With DFT-r2SCAN, we obtain for Cs2SnCl6 (I4/mmm, #139) (initially P4/mnc) a ΔH_f of -1.78 eV atom⁻¹.
With WC, we obtain for MgZn2WN4 (I-42m, #121) a ΔH_f of -0.73 eV atom⁻¹.